Calculated properties

crystal, space group, system, functional, remark, formation energy relative to that of off-center B on Ta's site [eV], "formation energy relative to that of B's most stable site (extreme Ta-rich limit, where a native defect costs no energy) [eV]", "formation energy relative to that of B's most stable site (extreme Si-rich limit, where a native defect costs no energy) [eV]", formation energy relative to that of B's most stable site (chemical potentials midway between their two extremes) [eV]
TaSi2, P6_222, "boron interstitial defect complexed with a tantalum monovacancy, in a hole beside the vacant site", r2SCAN, not checked against measurements, -0.93, 4.76, 0.00, 1.64